Calculated properties

At the PBEsol+U level, the (100) TiSiO$_{4}$ surface (Cmmm) (slab thickness = 6.2 Å) shows a CBM depth below vacuum of 4.31 eV. At the GGA-PBE level, the (11-20) surface of CuPt-ordered InAlP2 (R3m) (4.0 Å film) shows a CBM depth below vacuum of 3.66 eV. According to r²SCAN, the (11$\bar{2}$0) AgSrAs surface (P6$_{3}$/mmc) (slab thickness = 4.4 Å) has a CBM depth below vacuum of 3.01 eV. At the GGA-PBEsol level, a thin (11$\bar{2}$0)-oriented layer of BiTlTe$_{2}$ (thickness of about 11 Å, with substitution of the outermost Bi by Sc) shows a CBM depth below vacuum of 4.11 eV. As measured, HfO2 (phase not stated) has an electron affinity of 2.5 eV. According to HSE06@PBE, the (001) surface of rutile HfO2 (P42/mnm) (6.4 Å film) has a CBM depth below vacuum of 1.95 eV. At the GGA-PBEsol level, the (100) Ti$_{2}$LaKO$_{6}$ surface (I$\bar{4}$2m) (slab thickness = 5.5 Å) shows a CBM depth below vacuum of 2.00 eV. As measured, ZnTe (cubic, F-43m) has an electron affinity of 3.5 eV. According to GGA-PBEsol, the (10-10) surface of wurtzite ZnTe (P63mc) (7.4 Å film) has a CBM depth below vacuum of 3.45 eV. Experimentally, SnS2 (P-3m1) has an electron affinity of 4.24 eV. At the HSE06@PBE level, the (110) SnS$_{2}$ surface (I$\bar{4}$2d) (slab thickness = 10.9 Å) shows a CBM depth below vacuum of 4.80 eV.